{"formula": "gaseous YCl2(NEt2)⁻", "case": "doublet, rearranged, anion of: dichloro(diethylamido)yttrium", "xc": "ωB97X-D3(BJ)", "zero point energy (ZPE) [eV]": 3.807}
{"formula": "gaseous MnCp(C2H4)(CO)2⁺", "case": "doublet, cation of: dicarbonyl(cyclopentadienyl)(ethylene)manganese", "xc": "ωB97X-D3(BJ)", "zero point energy (ZPE) [eV]": 4.315}
{"formula": "gaseous Y(iPr)Cl2", "case": "name: dichloro(isopropyl)yttrium", "xc": "ωB97X-D3(BJ)", "zero point energy (ZPE) [eV]": 2.550}
{"formula": "gaseous AlCl2(hmds)⁺", "case": "doublet, cation of: (bis(trimethylsilyl)amido)dichloroaluminium", "xc": "ωB97X-D3(BJ)", "zero point energy (ZPE) [eV]": 6.341}
{"formula": "gaseous YCl3(thf)⁻", "case": "doublet, anion of: trichloro(tetrahydrofuran)yttrium", "xc": "ωB97X-D3(BJ)", "zero point energy (ZPE) [eV]": 3.327}
{"formula": "gaseous MoF5(NiPr2)⁺", "case": "doublet, cation of: (diisopropylamido)pentafluoromolybdenum", "xc": "ωB97X-D3(BJ)", "remark": "the ion is at best metastable", "zero point energy (ZPE) [eV]": 5.699}
{"formula": "gaseous NiCl2(tmeda)", "case": "name: dichloro(tetramethylethylenediamine)nickel", "xc": "ωB97X-D3(BJ)", "zero point energy (ZPE) [eV]": 6.313}
{"formula": "gaseous Ti(C5Me5)H3⁻", "case": "doublet, anion of: trihydrido(pentamethylcyclopentadienyl)titanium", "xc": "ωB97X-D3(BJ)", "zero point energy (ZPE) [eV]": 6.484}
{"formula": "gaseous V(OH)(OEt)3⁻", "case": "triplet, anion of: triethoxo(hydroxo)vanadium", "xc": "ωB97X-D3(BJ)", "zero point energy (ZPE) [eV]": 6.038}
{"formula": "gaseous Nb(tBu)Cl4⁺", "case": "doublet, in loosely held pieces, cation of: (tert-butyl)tetrachloroniobium", "xc": "ωB97X-D3(BJ)", "zero point energy (ZPE) [eV]": 3.368}